| Formula | Functional | Remark | Result |
|---|---|---|---|
| hafnium monosilicide on silicon(111), with Y segregation | r2SCAN with HSE06 band edges | this method failed its lab check | electron injection barrier 0.32 eV; hole injection barrier 0.80 eV |
| trinickel boride on 3C-SiC(110) | r2SCAN with HSE06 band edges | this method failed its lab check | electron injection barrier 0.54 eV; hole injection barrier 1.68 eV |
| orthorhombic Ir<sub>3</sub>Si<sub>4</sub>(100) on a tetragonal AlInAs<sub>2</sub>(001) [zincblende (100)] substrate | r2SCAN+rVV10 with HSE06 band edges | this method failed a lab check: a barrier's change between two metals on one substrate | electron injection barrier 0.68 eV; hole injection barrier 0.72 eV |
| TiNi<sub>3</sub> on 6H-SiC(000-1) | r2SCAN with HSE06 band edges | this method failed its lab check | electron injection barrier 1.70 eV; hole injection barrier 1.21 eV |
| P4/mmm TiAl(101) on P63/mmc ScAl3C3(0001) | r2SCAN+rVV10 with HSE06 band edges | this method failed a lab check: a barrier's change between two metals on one substrate | electron injection barrier 0.94 eV; hole injection barrier -0.21 eV |
| osmium(0001)/indium tantalate (010) interface | r2SCAN+rVV10 with HSE06 band edges | - | electron injection barrier 1.73 eV |
| amorphous Al1O1.09N0.27 on SiGe | r2SCAN with hybrid band edges | a learned potential made the glass; this method failed its lab check | electron injection barrier 2.068 eV; hole injection barrier 2.974 eV |
| tantalum nitride on CdZnTe<sub>2</sub>(001) | r2SCAN with HSE06 band edges | this method failed a lab check: a barrier's change between two contacts on one III–V crystal; this method failed a lab check: a barrier's change between two nitrides or other such compounds on Si or Ge | electron injection barrier 0.63 eV; hole injection barrier 0.85 eV |